First-principles data

The reaction O-H* + MoCl5 → O-MoCl4* + HCl at a full inhibitor layer of butylphosphonic acid (bound by BuPO3H2 + OH* → PC4H10O3* + H2O; 3.4 per nm²) on amorphous SiO2 with 4.1 OH per nm² (1.45 nm² cell) was studied in rev-vdW-DF2//r2SCAN+rVV10 (remark: not checked against measurements; a higher saddle may lie on the way; from a constrained structure, not a true saddle; one patch of a glass that a learned potential made; the slab has a lower form), where its E$_{TS}$ relative to the separated reactants equals 2.43 eV, its activation barrier from the adsorbed state equals 3.07 eV and its shift of the transition-state energy by the inhibitor, inhibited less uninhibited surface, each at its best site equals 2.74 eV.